reactant-side complex (gas-phase ligand exchange, Rh(CH<sub>3</sub>)Cl<sub>2</sub> + Al(CH<sub>3</sub>)<sub>3</sub> → Rh(CH<sub>3</sub>)<sub>2</sub>Cl + Al(CH<sub>3</sub>)<sub>2</sub>Cl), multiplicity = 3 by ωB97M-V//ωB97X-D3(BJ) (remark: not checked against measurements) → H − H(separated reactants) at 298 K -53.3 kJ mol⁻¹
reactant complex (RC) of the protolysis ScBr<sub>2</sub>F(g) + HF(g) → ScBrF<sub>2</sub>(g) + HBr(g), singlet spin state by PW6B95-D3(BJ)//ωB97X-D3(BJ) (remark: not checked against measurements) → H − H(separated reactants) at 298 K -74.5 kJ mol⁻¹
reactant complex (RC) of the protolysis Al(CH<sub>3</sub>)(OH)<sub>2</sub>(g) + H<sub>2</sub>O(g) → Al(OH)<sub>3</sub>(g) + CH<sub>4</sub>(g), singlet spin state by ωB97M-V//ωB97X-D3(BJ) (remark: not checked against measurements) → H − H(separated reactants) at 298 K -79.4 kJ mol⁻¹
reactant complex of the gas-phase oxidative addition Pt(CH3)2(cod) + HF → PtH(CH3)2(cod)F, singlet; cod: 1,5-cyclooctadiene by ωB97M-V//ωB97X-D3(BJ) (remark: not checked against measurements) → H − H(separated reactants) at 298 K -30.8 kJ mol⁻¹
the reactant complex of the gas-phase protolysis ScCp2Cl + N2H4 → Sc(NH2NH)Cp2 + HCl, singlet by PW6B95-D3(BJ)//ωB97X-D3(BJ) (remark: not checked against measurements) → H − H(separated reactants) at 298 K -103.8 kJ mol⁻¹
the reactant complex of the gas-phase oxygen transfer MoCp(CO)(NO) + N2O → MoOCp(CO)(NO) + N2, singlet by ωB97M-V//ωB97X-D3(BJ) (ωB97X-V for some structures) (remark: not checked against measurements) → H − H(separated reactants) at 298 K -95.4 kJ mol⁻¹
reactant complex of the gas-phase oxidative addition MoCp2 + N2H4 → Mo(NH2)2Cp2, multiplicity = 3 by PW6B95-D3(BJ)//ωB97X-D3(BJ) (remark: not checked against measurements) → H − H(separated reactants) at 298 K -16.6 kJ mol⁻¹
pre-reaction complex of the gas-phase protolysis MoF<sub>5</sub> + CH<sub>3</sub>CH(CH<sub>3</sub>)OH → Mo(CH<sub>3</sub>CH(CH<sub>3</sub>)O)F<sub>4</sub> + HF, spin doublet by PBE0-D3(BJ)//ωB97X-D3(BJ) (remark: not checked against measurements) → H − H(separated reactants) at 298 K -102.4 kJ mol⁻¹
an intermediate of the gas-phase ligand exchange NbH2Cl3 + BH3 → NbH3Cl2 + BH2Cl, singlet, with both the old and the new bonds by ωB97M-V//ωB97X-D3(BJ) (remark: not checked against measurements) → H − H(separated reactants) at 298 K -91.4 kJ mol⁻¹
product complex of the gas-phase ligand exchange Al(CH3CH(CH3)O)(CH3)2 + In(CH3)3 → Al(CH3)3 + In(CH3CH(CH3)O)(CH3)2, singlet spin state by PBE0-D3(BJ)//ωB97X-D3(BJ) (remark: not checked against measurements) → H − H(separated reactants) at 298 K -104.0 kJ mol⁻¹
reactant complex (RC) of the protolysis Ga(C<sub>2</sub>H<sub>5</sub>)F<sub>2</sub>(g) + HF(g) → GaF<sub>3</sub>(g) + C<sub>2</sub>H<sub>6</sub>(g), singlet spin state by PW6B95-D3(BJ)//ωB97X-D3(BJ) (remark: not checked against measurements) → H − H(separated reactants) at 298 K -44.3 kJ mol⁻¹
the reactant complex of the gas-phase ligand exchange Pt(CH3)3Cp + AlCl3 → Pt(CH3)3Cl + AlCpCl2, singlet by r2SCAN-D4//ωB97X-D3(BJ) (remark: not checked against measurements) → H − H(separated reactants) at 298 K -71.6 kJ mol⁻¹
ligand-exchange intermediate for MoI<sub>4</sub>(g) + Zn(C<sub>2</sub>H<sub>5</sub>)<sub>2</sub>(g) → Mo(C<sub>2</sub>H<sub>5</sub>)I<sub>3</sub>(g) + Zn(C<sub>2</sub>H<sub>5</sub>)I(g), triplet, with both the old and the new bonds, off the path by PBE0-D3(BJ)//ωB97X-D3(BJ) (remark: not checked against measurements) → H − H(separated reactants) at 298 K -38.8 kJ mol⁻¹
the reactant complex of the gas-phase ligand exchange Mo(CH2CHCH2)Cp(CO)2 + AlI3 → MoCpI(CO)2 + Al(CH2CHCH2)I2, singlet by PBE0-D3(BJ)//ωB97X-D3(BJ) (remark: not checked against measurements) → H − H(separated reactants) at 298 K -90.5 kJ mol⁻¹
product complex of the gas-phase ligand exchange Ir(cod)Cp + Al(CH3)3 → Ir(CH3)(cod) + Al(CH3)2Cp, singlet; cod: 1,5-cyclooctadiene by ωB97M-V//ωB97X-D3(BJ) (remark: not checked against measurements) → H − H(separated reactants) at 298 K 17.3 kJ mol⁻¹
reactant-side complex (gas-phase ligand exchange, TaH<sub>3</sub>Cl<sub>2</sub> + SiH<sub>4</sub> → TaH<sub>4</sub>Cl + SiH<sub>3</sub>Cl), singlet spin state by ωB97M-V//ωB97X-D3(BJ) (remark: not checked against measurements) → H − H(separated reactants) at 298 K -8.9 kJ mol⁻¹
reactant complex of the gas-phase ligand exchange Cu(iPr-amd) + BCl3 → CuCl + BCl2N(C(CH3)(NCH(CH3)2))(CH(CH3)2), singlet; iPr-amd: N,N'-diisopropylacetamidinate by r2SCAN-D4//ωB97X-D3(BJ) (remark: not checked against measurements) → H − H(separated reactants) at 298 K -147.8 kJ mol⁻¹
the product complex of the gas-phase reaction WCl5 + Si(OSiH3)3 → WCl4 + SiCl(OSiH3)3, triplet; second reactant: a molecular model of an E′ centre, which is a threefold Si with an unpaired electron; surface modeled: silica by r2SCAN-D4//ωB97X-D3(BJ) (remark: not checked against measurements; strong spin-orbit coupling is left out) → H − H(separated reactants) at 298 K -245.1 kJ mol⁻¹
the product complex of the gas-phase protolysis Hf(N(CH3)2)3Cp + HCOOH → Hf(N(CH3)2)2(HCOO)Cp + HN(CH3)2, singlet by r2SCAN-D4//ωB97X-D3(BJ) (remark: not checked against measurements) → H − H(separated reactants) at 298 K -148.9 kJ mol⁻¹
reactant complex for gas-phase abstraction from Al(CH<sub>3</sub>)<sub>2</sub>Cl by GeH<sub>3</sub> to give Al(CH<sub>3</sub>)<sub>2</sub> and GeH<sub>3</sub>Cl, spin doublet by ωB97M-V//ωB97X-D3(BJ) (remark: not checked against measurements) → H − H(separated reactants) at 298 K -22.0 kJ mol⁻¹
reactant complex of the gas-phase protolysis Ta((CH3)3CN)(N(CH3)2)3 + CH3CH(CH3)OH → Ta(CH3CH(CH3)O)((CH3)3CN)(N(CH3)2)2 + HN(CH3)2, singlet spin state by ωB97M-V//ωB97X-D3(BJ) (remark: not checked against measurements) → H − H(separated reactants) at 298 K -34.7 kJ mol⁻¹
reactant complex (RC) of the protolysis Ta(CH<sub>3</sub>)<sub>3</sub>Cl<sub>2</sub>(g) + CH<sub>3</sub>OH(g) → Ta(CH<sub>3</sub>O)(CH<sub>3</sub>)<sub>3</sub>Cl(g) + HCl(g), singlet spin state by PW6B95-D3(BJ)//ωB97X-D3(BJ) (remark: not checked against measurements) → H − H(separated reactants) at 298 K -29.1 kJ mol⁻¹
the reactant complex of the gas-phase protolysis IrCl3 + (CH3)3CNH2 → Ir((CH3)3CNH)Cl2 + HCl, triplet by r2SCAN-D4//ωB97X-D3(BJ) (remark: not checked against measurements; strong spin-orbit coupling is left out) → H − H(separated reactants) at 298 K -183.9 kJ mol⁻¹
the product complex of the gas-phase ligand exchange Rh(hfac)(CO)2 + Al(CH3)2Cl → RhCl(CO)2 + Al(hfac)(CH3)2, singlet; hfac: hexafluoroacetylacetonate by PBE0-D3(BJ)//ωB97X-D3(BJ) (remark: not checked against measurements) → H − H(separated reactants) at 298 K -130.9 kJ mol⁻¹
reactant-side complex (gas-phase ligand exchange, Ti(CH<sub>3</sub>)<sub>2</sub>I<sub>2</sub> + Al(CH<sub>3</sub>)<sub>3</sub> → Ti(CH<sub>3</sub>)<sub>3</sub>I + Al(CH<sub>3</sub>)<sub>2</sub>I), singlet spin state by r2SCAN-D4//ωB97X-D3(BJ) (remark: not checked against measurements) → H − H(separated reactants) at 298 K -24.7 kJ mol⁻¹
RuCl4···N2H4 precursor complex on the gas-phase protolysis pathway to Ru(NH2NH)Cl3 + HCl, singlet by r2SCAN-D4//ωB97X-D3(BJ) (remark: not checked against measurements; a ground state's spin is unsure) → H − H(separated reactants) at 298 K -128.9 kJ mol⁻¹
product complex of the gas-phase ligand exchange Ti(N(CH3)2)2Cl2 + Zn(C2H5)2 → Ti(N(CH3)2)2(C2H5)Cl + Zn(C2H5)Cl, singlet spin state by PBE0-D3(BJ)//ωB97X-D3(BJ) (remark: not checked against measurements) → H − H(separated reactants) at 298 K -48.3 kJ mol⁻¹
reactant-side complex (gas-phase ligand exchange, TiH<sub>2</sub>Br<sub>2</sub> + AlH<sub>3</sub> → TiH<sub>3</sub>Br + AlH<sub>2</sub>Br), singlet spin state by PBE0-D3(BJ)//ωB97X-D3(BJ) (remark: not checked against measurements) → H − H(separated reactants) at 298 K -169.7 kJ mol⁻¹
reactant complex of the gas-phase abstraction Pt(acac)2 + O → Pt(CH3C(O)CHC(CH2)O)(acac) + OH, triplet; acac: acetylacetonate by r2SCAN-D4//ωB97X-D3(BJ) (remark: not checked against measurements) → H − H(separated reactants) at 298 K -44.0 kJ mol⁻¹
reactant complex of the gas-phase oxidative addition Cu(hfac) + SiH2Cl2 → CuH(SiHCl2)(hfac), singlet; hfac: hexafluoroacetylacetonate by PW6B95-D3(BJ)//ωB97X-D3(BJ) (remark: not checked against measurements) → H − H(separated reactants) at 298 K -70.0 kJ mol⁻¹
product complex of the gas-phase abstraction MoH2(EtCp)2 + O → MoH(EtCp)2 + OH, multiplicity = 3 by ωB97M-V//ωB97X-D3(BJ) (remark: not checked against measurements) → H − H(separated reactants) at 298 K -366.9 kJ mol⁻¹
reactant complex (RC) of the protolysis ScBrF<sub>2</sub>(g) + HF(g) → ScF<sub>3</sub>(g) + HBr(g), singlet spin state by PW6B95-D3(BJ)//ωB97X-D3(BJ) (remark: not checked against measurements) → H − H(separated reactants) at 298 K -76.1 kJ mol⁻¹